Computed values

Cu5Ag [F-43m, No. 216] / MS-B86bl / formation energy 0.13 eV per atom
BaMgPdCd [R3m, No. 160] / PBEsol / formation energy -0.41 eV per atom
LuSeCl [F-43m, No. 216] / HSE06 / formation energy -2.01 eV per atom
Sc4TiO4 [I4/m, No. 87] / OFR2 (remark: doubtful: it includes the strain energy of another functional's geometry) / formation energy -2.62 eV per atom
RbAgSe [P63/mmc, No. 194] / GAM / formation energy -0.59 eV per atom
VWSe2Te2 [P3m1, No. 156] / MS-PBEl (remark: doubtful: it includes the strain energy of another functional's geometry) / formation energy -0.39 eV per atom
Sr2LuBiO6 [Fm-3m, No. 225] / LDA (remark: doubtful: it includes the strain energy of another functional's geometry) / formation energy -2.73 eV per atom
Re2MoS5Se [Cm, No. 8] / r²SCAN+D3(BJ) / formation energy -0.64 eV per atom